We ran r2SCAN+rVV10 on a surface O atom (bonded to 3 La, and to Zr of the adsorbate; 0.1 Å below the adsorbate-free surface's top heavy atom) beside the adsorbed product of the step O-H* + O-Zr(C5H5)(NMe2)2* → (O)2Zr(C5H5)(NMe2)* + HNMe2 (earlier: ZrCp(NMe2)3 binds at O-H and loses NMe2 as HNMe2) on hydroxylated h-La2O3(0001) with 10.0 OH nm⁻² (surface coverage 0.83 nm⁻²) (remark: one of several forms of this termination; the surface is metastable, as it has a lower form; the product may have lower forms) and found that its shortest bond length O-La is 2.55 Å, its longest bond length O-La is 3.12 Å and its bond length O-Zr (to the adsorbate) is 1.94 Å.